MgRh4Zn3Zr4 in I4mm, no. 107 | LDA (remark: doubtful: it includes the strain energy of another functional's geometry) | alloy formation enthalpy from the P4/nmm parent compounds MgZrRh and ZnZrRh -3.681 meV/atom